DFT results

Crystal & Symmetry & System & Theory & Work function [eV] \\
\hline
CoAl2 & P-3m1 & (11-20) surface, 5.5 Å film & PBEsol & 4.28 \\